Computed values

## MnCuSeS in R3m, no. 160
r2SCAN results
Cu 3d PDOS at EF (states/eV/Cu atom): 0.53
Mn 3d PDOS at EF (states/eV/Mn atom): 0.26
Se 4p PDOS at EF (states/eV/Se atom): 0.79
S 3p PDOS at EF (states/eV/S atom): 0.29

## NiMoP2 in Pnma, no. 62
r2SCAN results
unscreened Drude plasma energy: 2.93 eV
smallest principal Drude plasma energy ħω_p: 2.08 eV
position of the lowest plasmon resonance: 22.05 eV
total solar absorptance of an opaque surface: 48 %
daylight transmittance of a 10 nm film: 21 %
hyperbolic spectral bandwidth Δ(ħω): 0.00 eV

## Bi6PtPd in R-3, no. 148
r²SCAN+rVV10 results
main component Vzz of the EFG tensor at Pd: 2.49 ×10²¹ V/m²
palladium electric field gradient (EFG) asymmetry parameter: 0.00
magnitude of CQ(Pd): 39.8 MHz
frequency of the uppermost Pd NQR line: 11.9 MHz
main component Vzz of the EFG tensor at Bi: -21.3 ×10²¹ V/m²
bismuth electric field gradient (EFG) asymmetry parameter: 0.49

## Ni2MgF6 in P-31m, no. 162
r²SCAN+U results
valence-band hole effective mass within the ab plane: 20 m_e